DFT results

Crystal & Symmetry & Method & Enthalpy of formation [eV per atom] \\
\hline
NbTiSi$_{2}$ & Amm2, orthorhombic & SG4 & -0.82 \\